DFT results

At the DFT-PBE level, a neutral missing germanium atom (VGe) in ordered Ge₀.₅Si₀.₅O₂ (P2/c, #13) (24 atoms per supercell) shows a total magnetic moment per cell of 4 μB and a max. atomic spin moment ms of 0.487 μB.
According to SevenNet-0 (machine-learned potential), InAlSb2 (R3m) has an E_form of -0.1 eV atom⁻¹.